Calculated properties

Calculations on the (100) facet of CuSrAsF [P4/nmm] (10.2 Å film) with HSE06 yield a calculated E_g of 0.00 eV.